A palladium substitutional on gallium in wurtzite GaN [P63mc] (charge 0, spin 3/2, about C3v symmetry, nucleus: Ga with 4 N at 1.93 to 1.95 Å, 3.21 Å from the atom with the most spin, mean of 6 alike) was studied in DFT-HSE06 (remark: the isotropic part lacks core polarization), where its Fermi contact term for ⁶⁹Ga equals -8.70 MHz and its ⁶⁹Ga anisotropic hyperfine parameter b (A∥ = a + 2b) equals -0.66 MHz.